First-principles data

## HgSi2H6 [P21/c]
HSE06 results
calculated band-gap energy: 3.33 eV

## ullmannite-type IrSbSe [P213], start: r²SCAN
GW (G0W0 from r2SCAN) results
calculated band-gap energy: 1.73 eV